Calculated properties

a calculation of effective masses (r2SCAN on HSE06's structure, without spin-orbit coupling) run on WHgBa₂O₆ (I4/m) finished: energy separation between the VBM and the opposite-spin valence band edge = 0.00 eV
r2SCAN+rVV10 run on CaC2-type LuC₂ (I4/mmm) finished: max. eigenvalue of the ωp tensor = 8.20 eV, range of the plasma energy ħω_p over all directions (highest minus lowest) = 1.24 eV
DD-r2SCANH run on TiNa₄S₄ (I4̄2m) finished: DD-r²SCANH direct–fundamental gap difference Eg,dir − Eg = 0.11 eV
DFT-r2SCAN run on RbI₂ (P1̄) finished: net magnetic moment μ = 0.00 Bohr magnetons per atom
isotropic Eliashberg theory in r2SCAN run on AlBe₂Pd₂Sc (Cmmm) finished: r2SCAN superconducting transition temperature from isotropic Eliashberg theory = 5.1 K
r2SCAN+rVV10 run on CdTl₂SiSe₄ (I4̄2m) finished: εs = 21.1
DFT-HSE06 run on CaPb2F6 (P-62m) finished: theoretical Eg^dir = 4.27 eV
r2SCAN+rVV10 run on SnCa₂S₄ (Ama2) finished: cell volume per atom = 24.2 Å³/atom
DFT-r2SCAN run on CuSc₃C₄ (Immm) finished: solar absorptance αs (flat surface) = 53 %, plasmonic quality factor −ε1/ε2 at 633 nm = 0.00, spectral reflectance at 633 nm = 46 %, luminous transmittance T_lum at a film thickness of 10 nm = 45 %
DFT-r2SCAN run on SrC₄O₄ (I4/mcm) finished: mass density = 2.97 g cm⁻³, energy above the lowest-energy combination of other phases = 332 meV atom⁻¹, cohesive energy of the solid = 6.11 eV atom⁻¹
r2SCAN+rVV10 run on MoUO₆ (R3) finished: net magnetic moment μ = 0.00 Bohr magnetons per atom
r2SCAN+rVV10 run on BeLi₂Se₂ (I4̄2d) finished: cell volume per atom = 16.7 Å³/atom
DFT-r2SCAN run on MgSrH₄ (Cmc2₁) finished: heat of formation = -0.49 eV atom⁻¹
DFT-r2SCAN run on TlLiSb₂ (P4/mmm) finished: heat of formation = -0.19 eV atom⁻¹
r2SCAN+U+rVV10 run on MnCsBr₃ (P6₃/mmc) finished: net magnetic moment μ = 0.00 Bohr magnetons per atom
r2SCAN+rVV10 run on ThCdSe₃ (Cmcm) finished: mass density = 7.57 g cm⁻³, energy above the lowest-energy combination of other phases = 24 meV atom⁻¹, cohesive energy of the solid = 4.65 eV atom⁻¹